DFT results

According to r²SCAN, the v_As–C_As complex in GaAs (charge state 0) (remark: such values missed their lab check; one k-point can split like atoms by about 0.3 eV) has an initial-state As 3d binding-energy shift from the perfect crystal (one atom 3.2 Å from the defect's centre) of 0.03 eV, an initial-state As 3d binding-energy shift from the perfect crystal (one atom 4.4 Å from the defect's centre) of -0.11 eV, an initial-state As 3d binding-energy shift from the perfect crystal (one atom 4.5 Å from the defect's centre) of 0.17 eV, an initial-state As 3d binding-energy shift from the perfect crystal (one atom 5.1 Å from the defect's centre) of 0.07 eV, an initial-state As 3d binding-energy shift from the perfect crystal (mean over 4 atoms 5.2 Å from the defect's centre) of -0.09 eV and an initial-state As 3d binding-energy shift from the perfect crystal (one atom 5.4 Å from the defect's centre) of 0.17 eV.

According to r²SCAN, the H_i–H_i complex in CuAu-type In0.5Ga0.5As ((001) layers occupied alternately by In and Ga (in practice a mostly random solid solution), charge q = 0) (remark: such values missed their lab check; one k-point can split like atoms by about 0.3 eV) has an initial-state As 3d binding-energy shift from the perfect crystal (mean over 4 atoms 2.7 Å from the defect's centre) of 0.00 eV and an initial-state As 3d binding-energy shift from the perfect crystal (mean over 4 atoms 4.8 Å from the defect's centre) of 0.01 eV.